First-principles data

We ran r2SCAN on HSE06 geometries on the Si–B complex (Si_Al–B_Al) in AlN (aluminium nitride) (charge 0, spin 1/2, about C1 symmetry, nucleus: Al with 4 N at 1.89 to 1.92 Å, 3.11 Å from the atom with the most spin) (remark: the isotropic part lacks core polarization) and found that its isotropic ²⁷Al hyperfine coupling a is 24.3 MHz and its axial ²⁷Al hyperfine coupling b (A∥ = a + 2b) is 1.60 MHz.
When the P–Cl complex (P_Si–Cl_C) in 4H-carborundum [#186] (4H polytype, charge -1, spin 1/2, on the hexagonal site of C and the quasi-cubic site of Si, about C1 symmetry, nucleus: C with 4 Si at 1.84 to 1.89 Å, 1.84 Å from the atom with the most spin) is calculated with DD-PBE0 on HSE06 geometries (remark: rough, as it's sensitive to the k-mesh), the isotropic ¹³C hyperfine coupling a is 21.4 MHz and the axial ¹³C hyperfine coupling b (A∥ = a + 2b) is 2.77 MHz.
We ran DFT-r2SCAN on the O–Se complex (O_i–Se_Si) in Si (elemental silicon) (ground-state structure at each charge state q) and found that its lowest principal value of the elastic dipole (positive if it expands the crystal) (charge 0) is 5.2 eV, its middle principal value of the elastic dipole (positive if it expands the crystal) (charge 0) is 6.4 eV and its highest principal value of the elastic dipole (positive if it expands the crystal) (charge 0) is 15.5 eV.
When a regular Al-O bond near the interface of an amorphous Al2O3 film on SnO(001) (0.4 Å into the amorphous Al2O3 from interface 1, total charge 0, reaction: Al-O + H2 → Al-H + H-O) is calculated with HISS (remark: one path at one site in one model; an end point may not be fully relaxed; may include a change elsewhere in the stack; not checked against measurements), the forward barrier is 0.38 eV.
When the wet-etch reaction in which liquid water breaks the Si-Si bond of silicon modeled as a Si(OH)3-SiH2F cluster (microsolvated by 3 additional waters, in pure water, associative channel) is calculated with PBE0-D3(BJ)/SMD//B3LYP-D4 (remark: this method missed its lab check), the Gibbs energy of the product complex relative to the separated reactants (25 °C) is -90.0 kJ/mol.
When the reaction CH3CH(CH3)NCCH3* → CH3CH(CH3)NCCH2* + H* on Al/Cu-terminated η2-CuAl(001) (axes b < c < a) is calculated with rev-vdW-DF2 (remark: this method missed its lab check), the activation barrier from the adsorbed reactant is 1.09 eV.
We ran DFT-PBEsol on diffusion of the pair of substitutional W and a vacancy on Ni sites along the Σ5 (310)[001] symmetric tilt grain boundary in CsCl-type NiAl (remark: not checked against measurements) and found that its segregation energy from the same defect in bulk NiAl (negative if bound) is -1.20 eV.
We ran RPBE//r2SCAN+rVV10 on the reaction HF(g) → HF(surface, split or whole) on diamond(100)-(2×1):H (one H on each dimer atom) with 3.0 HF/nm² adsorbed (in-plane supercell area: 1.01 nm2) (remark: r2SCAN+rVV10 missed its lab check on metals; a rebuilt layer, which a real surface needn't reach) and found that its mean reaction energy (from zero up to this coverage) is 0.44 eV and its mean reaction energy (from 2.0 per nm² up to this coverage) is -0.22 eV.
We ran DFT-PBEsol on a 3-atom Fe cluster on bare tetragonal W2N(001), of the β-Mo2N type (lowest form found, including any reaction with the surface) (remark: the same calculation in r2SCAN+rVV10 missed its lab check; it reacts with the surface, and a lower structure may well be missing; its magnetic state differs between methods; the surface is metastable, as it has a lower form) and found that its binding energy per atom against isolated adatoms (positive if bound) is 0.11 eV, its energy per atom relative to the bulk metal is -0.16 eV and its binding energy per atom against free atoms (positive if bound) is 5.82 eV.
When the reaction 1/2 H2(g) → H(surface) on initially bare GaAs(110), after adsorbing 13.3 H per nm² (1.35 nm² cell) is calculated with HSE06//r2SCAN+rVV10 (remark: r2SCAN+rVV10 missed its lab check on metals; a rebuilt layer, which a real surface needn't reach), the mean reaction energy (from zero up to this coverage) is 0.02 eV and the mean reaction energy (from 11.8 per nm² up to this coverage) is 0.28 eV.
When the reaction O(g) → O(surface) on initially clean Ta(110) after adsorption of 19.6 O atoms per nm² (in-plane supercell area: 0.92 nm2) is calculated with RPBE//r2SCAN+rVV10 (remark: r2SCAN+rVV10 missed its lab check; a rebuilt layer, which a real surface needn't reach), the mean reaction energy (from zero up to this coverage) is -6.90 eV.
When the aqueous oxidation of the Si-Si bond of Si(SiH3)3-SiH3 (a cluster model of silicon) by H2O2 with HF (3 further explicit waters, etchant at 1 mol/L, its parts already together, multistep oxidation) is calculated with ωB97M-V/SMD//B3LYP-D4 (remark: this method missed its lab check), the Gibbs energy barrier at 25 °C (largest rise from the reactants or any minimum reached first) is 117.3 kJ/mol and the log10 of the Eyring rate per bond in s⁻¹ (25 °C, 1 mol/L of preassociated etchant) is -7.8.
When HfS2, P-3m1 phase, with 4.17% of Hf replaced by Nb (6.2 × 10^20 cm^-3) (bulk layered crystal, periodic array of neutral dopants, at the undoped r2SCAN+rVV10 lattice, site symmetry 2/m, no spin-orbit coupling) is calculated with TASK on r2SCAN+rVV10 geometries (remark: not checked against measurements; another form is close in energy, and other methods may prefer it), the magnetic moment per dopant is 1 μB, the magnetic moment on Nb is 0.71 μB and the magnetic moment on Nb's neighbors is -0.04 μB.
We ran RPBE//rev-vdW-DF2 on SiH2Cl2 adsorbed on Si-terminated IrSi(011) (axes b < a < c) precovered with 8.9 Cl per nm² (periodic surface cell of 1.57 square nanometres) (remark: the same calculation in rev-vdW-DF2 missed its lab check on clean surfaces; an adsorbed state may be short-lived) and found that its change in adsorption energy from the clean surface (positive if weaker) is 0.02 eV.
We ran LAK on r2SCAN geometries on GaSb (F-43m) with Mg on 1.56% of the Ga sites (2.7×10²⁰ cm⁻³) (periodic array of neutral dopants, at the undoped r2SCAN+rVV10 lattice, no spin-orbit coupling) (remark: not checked against measurements) and found that its shift of the valence band edge on doping (aligned at the host's cores) is 0.035 eV, its spectral weight kept by the valence band edge is 98 %, its share of the valence band edge on Mg is 0.2 %, its shift of the conduction band edge on doping (aligned at the host's cores) is 0.032 eV, its spectral weight kept by the conduction band edge is 96 % and its share of the conduction band edge on Mg is 0.0 %.
We ran optB88-vdW on rev-vdW-DF2 geometries on an ordered monolayer of the phosphonic acid C11H23O3P (R-PO(OH)2 → RPO3H* + ½ H2, R = undec-10-enyl) on clean Rh(111) single-crystal surface (packing density 4.6 molecules/nm², 2 per supercell) (remark: not checked against measurements) and found that its reaction energy per molecule (from the uncoated surface and the gas, negative if favourable) is -2.72 eV.